Compound & Symmetry & Case & Method & Remark & Result & experimental value \\
\hline
BiSbS4 & C2/m, monoclinic & - & r2SCAN+rVV10 & - & bulk modulus 35 GPa & - \\
MoTiAg2O6 & R3, rhombohedral & - & r2SCAN+U & - & calculated band gap 1.76 eV & - \\
Au3Hf2 & I4/mmm, tetragonal & - & r2SCAN+rVV10 & - & volume 18.6 Å³ per atom & - \\
Ti7AlLa4Ba4O21N3 & P1, triclinic & temperature: 1600 & PET-MAD, by classical dynamics & - & mean linear thermal expansion from 300 K to 1600 K in dynamics under a universal potential 13.3 10⁻⁶/K & - \\
GaHg2CuTe4 & Pmn21, orthorhombic & temperature: 300 & r2SCAN+rVV10 & - & lattice thermal conductivity in its best direction at 300 K by the Boltzmann equation in r2SCAN 1.29 W/(m K); mean lattice thermal conductivity with one isotope of each element at 300 K by the Boltzmann equation in r2SCAN 1.05 W/(m K); share of the heat-carrying phonons' scattering that is by four-phonon collisions in r2SCAN with dispersion forces at 300 K 27 %; free path beyond which half of the heat is carried at 300 K by the Boltzmann equation in r2SCAN 28.5 nm; lattice thermal conductivity along a at 300 K by the Boltzmann equation in r2SCAN 1.29 W/(m K); lattice thermal conductivity along b at 300 K by the Boltzmann equation in r2SCAN 0.81 W/(m K) & - \\
VCs4Se4 & P-43n, cubic & temperature: 300 & Boltzmann equation in PET-OMat, on a structure that the potential relaxed and DFT didn't & without scattering by spins & lattice thermal conductivity along b at 300 K by the Boltzmann equation in a learned potential 0.32 W/(m K); lattice thermal conductivity along c at 300 K by the Boltzmann equation in a learned potential 0.32 W/(m K) & - \\
NbCo2Ac3O9 & P21/c, monoclinic & - & r2SCAN+U & - & energy of formation -3.02 eV per atom & - \\
Sn2ZrO6 & Pnnm, orthorhombic & temperature: 300 & r2SCAN & - & lattice thermal conductivity in its best direction at 300 K by the Boltzmann equation in r2SCAN 37.51 W/(m K); mean lattice thermal conductivity with one isotope of each element at 300 K by the Boltzmann equation in r2SCAN 27.64 W/(m K); share of the heat-carrying phonons' scattering that is by four-phonon collisions at 300 K by the Boltzmann equation in r2SCAN 4.0 %; free path beyond which half of the heat is carried at 300 K by the Boltzmann equation in r2SCAN 69.6 nm; lattice thermal conductivity along a at 300 K by the Boltzmann equation in r2SCAN 19.44 W/(m K); lattice thermal conductivity along b at 300 K by the Boltzmann equation in r2SCAN 23.48 W/(m K) & - \\
Au4AgI5 & C2, monoclinic & - & r2SCAN & - & shear modulus 4 GPa; Young's modulus 11 GPa & - \\
La2O2Te & I4/mmm, tetragonal & - & r2SCANh & - & net moment 0.00 μB per atom & - \\
Ga4Si2As2TeSe3 & P3m1, trigonal & carriers: holes & PBEsol, with the gap widened to HSE06's & - & electronic permittivity with the gap widened to HSE06's 8.8; static permittivity with the gap widened to HSE06's 10.5 & - \\
Cu2VTe2 & P-3m1 & - & HSE06+D3 & - & calculated least direct gap 2.11 eV; density 7.30 g/cm³; energy above competing phases 85 meV/atom & - \\
CaTl2Te2 & R-3m, rhombohedral & - & r2SCAN+rVV10 & - & net moment 0.00 μB per atom & - \\
Pd3LaBa3Si20 & Pm-3n, cubic & - & r2SCAN, with independent particles & - & film's extinction coefficient k at 365 nm 2.89; film's refractive index n at 365 nm 3.26 & - \\
NbTi2Hf3N6 & C2/m, monoclinic & - & r2SCAN & - & shear modulus 174 GPa; Young's modulus 432 GPa & - \\
PbSr2 & C2/m, monoclinic & - & HSE06 with spin-orbit coupling & - & band gap by HSE06 with spin-orbit coupling 0.00 eV; topological band gap by HSE06 0.00 eV & - \\
LaSbSiO6 & P21/m & - & HSE06 & - & calculated least direct gap 4.59 eV & - \\
BiCl3 & R-3c, rhombohedral & - & r2SCAN & - & density 4.41 g/cm³; energy above competing phases 10 meV/atom; cohesive energy 2.68 eV/atom & BiCl3 (Pna21): density = 4.75 g/cm³ (given as specific gravity); BiCl3 (phase not stated): cohesive energy = 2.47 eV per atom (heats of formation) \\
Zr2B2N & R-3m & - & PBEsol & - & resistivity at 300 K of a square wire 8 nm wide 24.3 μΩ cm & - \\
In3MgNa2Te6 & R-3m, rhombohedral & - & r2SCAN+rVV10 & - & shear modulus 17 GPa; Young's modulus 43 GPa & - \\
SnZn2CsP3 & P42/mmc, tetragonal & - & r2SCAN & - & net moment 0.00 μB per atom & - \\
ScSbO4 & P2/c, monoclinic & - & r2SCAN & - & density 5.47 g/cm³; energy above competing phases -88 meV/atom; cohesive energy 5.52 eV/atom & - \\
rhombohedral KNbO3 & R3m & (10-11) surface & r2SCAN & may be polar & surface energy 0.91 J/m² & - \\
orthorhombic BeSiN2(210) & Pna21, orthorhombic & - & r2SCAN+rVV10 & may be polar & surface energy 3.04 J/m² & - \\
Fe23O25 & P-1 & - & r2SCAN+U & - & bulk modulus 170 GPa & Fe0.92O (alloy, rock-salt (B1), Fm-3m): bulk modulus = 147 GPa (298 K, isothermal, pressure derivative fixed at 4, diamond-anvil x-ray diffraction) \\
Sr6CBi2 & Fm-3m & - & r2SCAN & - & energy of formation -0.56 eV per atom & - \\
CoNi6Cu & P4/mmm & - & r2SCAN & - & bulk modulus 213 GPa & - \\
MgSi8N10 & C2/m, monoclinic & - & r2SCAN & - & calculated band gap 2.53 eV & - \\
AlSi2ON3 & P21/m, monoclinic & - & PBEsol & - & energy of formation -1.61 eV per atom & - \\
wurtzite LiCl & - & - & r2SCAN & - & density 1.72 g/cm³; energy above competing phases -2016 meV/atom; cohesive energy 3.51 eV/atom & LiCl (Fm-3m): cohesive energy = 164.8 kcal/mol; LiCl (cubic, Fm-3m): density = 2.07 g/cm³ (298 K) \\
Ti2LuLaO5S2 & I4mm, tetragonal & - & r2SCAN & - & electronic permittivity 6.26; lowest optical vibration at Γ 60 cm⁻¹; highest vibration at Γ, with the longitudinal shift 1024 cm⁻¹ & - \\
In2GeTe & I-42d & - & HSE06+D3 & - & energy of formation -0.15 eV per atom & - \\